1. HfO2 (polar orthorhombic, No. 29) doped with Sc and Ta on 3.12% and 3.12% of the cation sites respectively, 0 GPa, Hf30ScTaO64 quasirandom supercell, single configuration: r2SCAN+rVV10 cell volume divided by the number of cation sites 33.01 Å^3, mean displacement of the anions along the polar axis from the cubic fluorite positions 0.285 Å
2. bilayer of H-WSTe (S-W-Te from the bottom) on MoSe2 in AbA BcB stacking, stacking listed bottom to top, anions in uppercase, layers strained to a common in-plane lattice constant: optB86b-vdW (remark: not checked against measurements) electrostatic potential jump from the vacuum below to the vacuum above 1304.5 mV, interlayer shear mode (SM) frequency for rigid layers 17.5 1/cm, interlayer breathing frequency ω_LB in the rigid-layer model 28.2 1/cm
3. molybdenite (moly disulfide) (P63/mmc), Gd_{Mo} center: r2SCAN+rVV10 with HSE06 band edges (remark: this method missed its lab check) most positive stable charge 0.00 e
4. niobium subnitride (P-31m), Ru_{N} center, energetically preferred inequivalent site, rich-limit μ set by the bulk elements or by vacancies forming spontaneously, secondary compounds excluded: DFT (r2SCAN) (remark: not checked against measurements) dissolution energy of Ru from bulk Ru (Nb-rich) 3.80 eV, dissolution energy of Ru from bulk Ru (N-rich) 6.95 eV
5. elemental silicon, Pb_{Si} center, under the most favourable growth conditions for the dopant, Δμ_Pb = 0 eV and Δμ_Si = 0 eV relative to the elemental phases: r2SCAN with HSE06 band edges (remark: the defect may not keep this charge in a larger cell; not checked against measurements) defect formation energy at the valence band maximum (q = +1) 1.49 eV
6. dried amorphous SiO2, with strained, exposed Si and 1.4 free OH per nm², reaction O-H* + RuO4 → O-RuO3(OH)*, 1.45 nm² cell, gas at 10 Pa: transition-state theory on rev-vdW-DF2//r2SCAN+rVV10 (remark: this method missed its lab check on sticking probabilities; one patch of a glass that a learned potential made; the product can fall back, so it assumes a further step that takes 1 s; the slab has a lower form; with estimated vibrations) log10 of the net rate per site in s⁻¹ at 150 °C, ignoring competing reactions -20.5, log10 of the net rate per site in s⁻¹ at 250 °C, ignoring competing reactions -19.1, log10 of the net rate per site in s⁻¹ at 350 °C, ignoring competing reactions -18.1, log10 of the net rate per site in s⁻¹ at 450 °C, ignoring competing reactions -17.4
7. IGZO (R3m), Y_{Zn} center, μ_i = μ_i(pure element) for every species: r2SCAN with HSE06 band edges (remark: not checked against measurements) defect formation enthalpy with the Fermi energy at midgap -5.50 eV, stable charge state q at midgap E_F 1 e
8. gaseous CrO2Cl2⁻, doublet, anion of: dichlorodioxochromium: ωB97X-D3(BJ) vibrational zero-point energy 0.252 eV, lowest harmonic vibrational wavenumber 126 1/cm, highest harmonic vibrational frequency 1074 1/cm